compound; space group; system; functional; result
Pb4SSe3; R-3m; -; GFN1-xTB (tight binding); volume 25.2 Å³/atom
CoNi2Cu3Sn2; Pm, monoclinic; -; GGA-PBEsol; "shortest distance from Co to its first shell of neighbours 2.593 Å; longest distance from Co to its first shell of neighbours 2.818 Å"
PbSO4; Pmn21, orthorhombic; -; r²SCAN+rVV10; calculated band gap 4.68 eV
TaNbP2; Pmm2, orthorhombic; -0.8% axial strain in the [010] direction; PET-MAD-S 1.6 (machine-learned potential); volume 15.8 Å³/atom